First-principles data

| compound | symmetry | method | result | measured |
|---|---|---|---|---|
| Pd₃MnY₂Si₄ | P4̄m2, tetragonal | DFT-r2SCAN | largest site-resolved magnetic moment 3.55 μB; saturation magnetization 0.00 T; absolute DOS spin polarization at E_F 0.0 %; energetic preference for ferromagnetism over the lowest-lying alternative ordering -51 meV per magnetic atom | - |
| VFeO₃ | R32, rhombohedral | r2SCAN+U | largest site-resolved magnetic moment 3.92 μB; saturation magnetization 0.69 T; energetic preference for ferromagnetism over the lowest-lying alternative ordering -128.8 meV per magnetic atom | VFeO3 (phase not stated): saturation moment per atom 0.03 μB (4.2 K, at 11 kG, weak net moment, vibrating coil magnetometer) |